indium zinc silicon oxide glass (In0.62Zn0.25Si0.13O1.44) was studied in r2SCAN+rVV10 (remark: a learned potential made the glass), where its ε∞ equals 4.04 and its ε(0) equals 14.2.

Within r2SCAN+rVV10, tantalum titanium lanthanum oxide glass (Ta0.61Ti0.26La0.13O2.24) (remark: a learned potential made the glass) is found to have an ε∞ of 4.43 and an ε(0) of 21.2.

Within r2SCAN+rVV10, tin germanium indium gallium oxide glass (Sn0.31Ge0.28In0.22Ga0.19O1.795) (remark: a learned potential made the glass) is found to have an ε∞ of 3.86 and an ε(0) of 12.5.

aluminum strontium oxide glass (Al0.6Sr0.4O1.3) was studied in r2SCAN+rVV10 (remark: a learned potential made the glass), where its ε∞ equals 2.83 and its ε(0) equals 10.4.

amorphous La54Ti46 oxide was studied in r2SCAN+rVV10 (remark: a learned potential made the glass), where its ε∞ equals 4.53 and its ε(0) equals 25.4.

Within r2SCAN+rVV10, As-Te-Se glass (39 at.% Te and 19 at.% Se, balance As) (remark: a learned potential made the glass) is found to have an ε∞ of 15.1 and an ε(0) of 23.6.

Within r2SCAN+rVV10, IWO glass (In:W = 89:11) (remark: a learned potential made the glass) is found to have an ε∞ of 4.49 and an ε(0) of 18.0.

Within r2SCAN+rVV10, indium gallium zinc silicon oxide glass (In0.55Ga0.17Zn0.17Si0.11O1.47) (remark: a learned potential made the glass) is found to have an ε∞ of 4.00 and an ε(0) of 13.9.

Se-S-Ge glass (24 at.% S and 9 at.% Ge, balance Se) was studied in r2SCAN+rVV10 (remark: a learned potential made the glass), where its ε∞ equals 6.36 and its ε(0) equals 7.52.

Within r2SCAN+rVV10, amorphous H50Si32N18 at 1.859 g/cm³ (remark: a learned potential made the glass) is found to have an ε∞ of 3.94 and an ε(0) of 5.92.

Si-B-O glass (cation ratio Si:B = 86:14) was studied in r2SCAN+rVV10 (remark: a learned potential made the glass), where its ε∞ equals 2.14 and its ε(0) equals 3.73.

Within r2SCAN+rVV10, lanthanum niobium hafnium oxide glass (La0.38Nb0.34Hf0.28O1.98) (remark: a learned potential made the glass) is found to have an ε∞ of 4.40 and an ε(0) of 23.8.

IZO glass (In:Zn = 81:19) was studied in r2SCAN+rVV10 (remark: a learned potential made the glass), where its ε∞ equals 4.57 and its ε(0) equals 16.5.

Within r2SCAN+rVV10, amorphous Ge30S40Se30 (remark: a learned potential made the glass) is found to have an ε∞ of 5.03 and an ε(0) of 6.75.

aluminum hafnium lanthanum oxide glass (Al0.47Hf0.36La0.17O1.68) was studied in r2SCAN+rVV10 (remark: a learned potential made the glass), where its ε∞ equals 3.59 and its ε(0) equals 14.9.

aluminum yttrium hafnium titanium oxide glass (Al0.44Y0.23Hf0.19Ti0.14O1.665) was studied in r2SCAN+rVV10 (remark: a learned potential made the glass), where its ε∞ equals 3.70 and its ε(0) equals 14.5.